TiZrCN [R3m], Si substituting for C, 1 in 7
functional: PBEsol
DOS near EF (about ±0.4 eV): 0.317 states/eV per atom

HfCo2Si2 [I4/mmm], neutral missing silicon atom (v_Si), 25 atoms per supercell
functional: PBEsol
DOS near EF (about ±0.4 eV): 0.686 states/eV per atom

RhO2 [P42/mnm], F substituting for O, 1 in 16
functional: PBEsol
DOS near EF (about ±0.4 eV): 0.562 states/eV per atom

HfTe2 [P-3m1], neutral interstitial oxygen atom (O_i), 27 atoms per supercell
functional: PBE
DOS near EF (about ±0.4 eV): 0.232 states/eV per atom